Computed values

Calculations on an O atom (bonded to 4 In; 3.97 Å from the defect) at interstitial H (charge -1; as a hydroxyl; nearest metals Ga at 2.5 Å, In at 2.6 Å, In at 2.9 Å, Ga at 3.0 Å and In at 3.1 Å) in amorphous oxide of In and Ga in the atomic ratio 3:1 with HSE06 on r2SCAN geometries (remark: such values missed their lab check; a learned potential made the glass; metals trap two of the electrons, and in HSE06 such forms are almost never as stable as charge +1) yield a ¹⁷O quadrupole coupling constant (C_Q) of 1.94 MHz. With LAK + Boltzmann transport with a constant mean free path, we obtain for Pt5Ba in P6/mmm (crystal structure from r2SCAN) (remark: the same calculation in r2SCAN missed its lab check; the mean Hall coefficient's sign depends on the scattering that is assumed; may not be converged) an ordinary low-field Hall coefficient R_H for B ∥ a at 295 K (negative for electrons) of -0.688 ×10⁻¹⁰ m³/C, a normal Hall coefficient at 295 K in a weak magnetic field parallel to c (negative for n-type conduction) of 1.50 ×10⁻¹⁰ m³/C and an ordinary ⟨R_H⟩ (295 K, B → 0, orientation average) of 0.040 ×10⁻¹⁰ m³/C. With transition-state theory on optB88-vdW//r2SCAN+rVV10, we obtain for the reaction HfCp(NMe2)3 → Hf(C5H5)(NMe2)2* + NMe2* (HfCp(NMe2)3 = (cyclopentadienyl)tris(dimethylamido)hafnium) at a full inhibitor layer of pyridine (bound by pyridine → C5H4N* + ½ H2; 4.7 per nm²) on W(110) (clean surface) (1.48 nm² periodic slab, gas held at 10 Pa) (remark: not checked against measurements; from a constrained structure, not a true saddle; with estimated vibrations) a log10 k_fwd (k_fwd in s⁻¹, adsorbed reactant) at 250 °C of -47.5. With HSE06+D3(BJ)//r2SCAN+rVV10, we obtain for a 6-atom Ag cluster on α-cristobalite SiO2(101) with 4.9 single silanols per nm² (lowest form found, unreacted with the surface) (remark: the same calculation in r2SCAN+rVV10 missed its lab check) an average adatom–adatom binding energy per atom of the cluster, isolated-adatom reference (positive = attractive) of 1.32 eV, an average energy per atom needed to remove all atoms of the cluster from the surface to vacuum as free atoms of 1.62 eV and an energy cost of dividing into two surface-bound clusters with 4 and 2 atoms of 1.63 eV. With LAK on r2SCAN geometries, we obtain for an O atom (bonded to 2 In and 1 Ga; 3.00 Å from the defect) at interstitial H (charge -1; as a hydroxyl; nearest metals Ga at 2.5 Å, Ga at 2.5 Å, Ga at 2.5 Å, In at 2.5 Å and Ga at 3.1 Å) in amorphous oxide of In and Ga in the atomic ratio 1:1 (remark: such values missed their lab check; a learned potential made the glass; metals trap two of the electrons, and in HSE06 such forms are almost never as stable as charge +1; includes a lasting rearrangement of the glass) a ¹⁷O quadrupole coupling constant (C_Q) of 3.97 MHz. With ωB97M-V//ωB97X-D3(BJ), we obtain for HfCl(NH2)⁺ → HfCl⁺ + NH2 (gas phase) (remark: not checked against measurements; spin-contaminated) a dissociation energy (T = 0 K) of 4.53 eV. With rev-vdW-DF2, we obtain for CH3CH(CH2)CH3 transfer from Al(CH3CH(CH2)CH3)3Cl* to RhCl2* forming Al(CH3CH(CH2)CH3)2Cl* and Rh(CH3CH(CH2)CH3)Cl2* on Al/Rh-terminated RhAl(110) (remark: this method puts whole depositions too far uphill; an adsorbate has partly split) a ΔE_rxn (species adsorbed separately) of -0.84 eV. With r2SCAN+rVV10 with PBEsol's Born charges and ε∞, we obtain for perovskite (SrTiO3)_8 containing 4 substitutional Ca at Sr positions (one quasi-random cell, (110) film clamped to the lattice of SrRuO3, space group P1, pseudocubic axes a ≤ b, single domain at 0 K and fixed strain) (remark: this method missed its lab check; the perovskite cell's tilts and polarity may come from its cation order; functionals give different space groups; for one orientation of the dopants; the cell is polar, so this may be a frozen ferroelectric's response; omits the quantum motion that keeps real SrTiO3 non-polar) a smallest eigenvalue of the static dielectric tensor of 39.6, a second-largest principal static dielectric constant of 204 and a largest principal component of the total (electronic + ionic) static dielectric tensor of 1120. Calculations on polar Pca2₁ orthorhombic ZrO2 ((101) thin film under +2% epitaxial strain, equal biaxial, single-domain, Cartesian 1 along the longest lattice vector, 3 along +P with fluorite as the zero of polarization) with DFT-r2SCAN (remark: not checked against measurements) yield an elastic tensor component C11 of 276 GPa, an elastic tensor component C22 of 379 GPa, an elastic tensor component C33 of 371 GPa, an elastic tensor component C23 of 113 GPa, an elastic tensor component C13 of 73 GPa and an elastic tensor component C12 of 86 GPa. Calculations on the gas-phase dissociative ionization e⁻ + PbI2 → PbI + I⁺ + 2 e⁻ with PBE0-D3(BJ)//ωB97X-D3(BJ) (remark: not checked against measurements) yield an E_th (thermochemical, 0 K) of 12.72 eV. Calculations on the etch step *MoI2 + *I → MoI3(g) (the Mo is an adatom, and takes I from the terrace) on Mo(110) bearing 3.6 terrace I per nm² (1.12 nm^2 surface supercell) with RPBE//r2SCAN+rVV10 (remark: not checked against measurements; another form of the site takes a further ligand with no barrier) yield an energy of reaction to the adsorbed products, desorption energy not included of 0.01 eV. With HSE06-D3(BJ)//r2SCAN+rVV10, we obtain for the ligand transfer F* + HCl → Cl* + HF, which hands Cl to a top Zr atom (originally bonded to 6 F) on beta-ZrF4 (-111) (1.80 nm^2 surface supercell) (remark: not checked against measurements) an initial-state adsorption energy E_ads (negative values indicate binding) of -0.39 eV, a ΔE_r from isolated reactants to desorbed products of 0.19 eV, a reaction energy to the adsorbed products, referenced to the separated reactants, excluding desorption of 0.04 eV and a reaction energy of the product desorption step of 0.15 eV. With r2SCAN molecular dynamics, we obtain for one impact of a neutral 25 eV Ar atom on MoS2 in the monolayer limit (incident along the normal, on a line that passes 0.98 Å from S at the top and 1.12 Å from Mo 1.6 Å below the top, slab at 0 K, depths below the host's highest atom, negative above it) (remark: one trajectory, not a mean) a depth of the incident particle at 72 fs of -0.55 Å, a depth of the incident particle at 92.3 fs of -1.18 Å, a depth of the incident particle at 109.3 fs of -1.83 Å, a depth of the incident particle at 140 fs of -3.13 Å and a depth of the incident particle at 155.1 fs of -3.78 Å. Calculations on an O atom (bonded to 2 Ga and 1 Zn; 3.42 Å from the defect) at an O vacancy (charge 0; the missing O was bonded to 2 Ga and 1 Zn; nearest metals Ga at 1.7 Å, Ga at 1.8 Å, Zn at 1.9 Å, Zn at 2.9 Å and Zn at 3.6 Å) in low-density a-InGaZnO4 (ρ = 5.24 g/cm³) with HSE06 on r2SCAN geometries (remark: such values missed their lab check; a learned potential made the glass) yield a ¹⁷O quadrupole coupling constant (C_Q) of -4.05 MHz. Calculations on gaseous CrOF3⁺ (cation of: trifluorooxochromium) with ωB97M-V//ωB97X-D3(BJ) yield a spin multiplicity of the lowest electronic state of 1. Calculations on substitutional Ge on the Si site 4.6 Å below the Si/Ti-terminated C54-TiSi2(131) surface (indexed with a < b < c) with rev-vdW-DF2 (remark: this method missed its lab check on pure metals) yield a formation energy of substitutional Ge on the Si site (referenced to the elemental solids) of 0.27 eV.